tetragonal Mg3SeTe2 (space group I-4m2, No. 119) by PBEsol (remark: doubtful) => harmonic mean of the directional hole effective masses 0.442 m_0
triclinic C4H8N3O4As (space group P1, No. 1), P = 0.5 GPa by rev-vdW-DF2 (remark: doubtful) => harmonic mean of the directional hole effective masses 4.608 m_0
cubic ScGaBr6 (space group Fm-3m, No. 225) by TASK (remark: doubtful) => harmonic mean of the directional hole effective masses 1.127 m_0
SnGe4Se3Te2 (space group I4mm), +2% biaxial strain in the (110) plane by PBEsol (remark: doubtful: the gap is so narrow that the bands may be inverted) => harmonic mean of the directional hole effective masses 0.159 m_0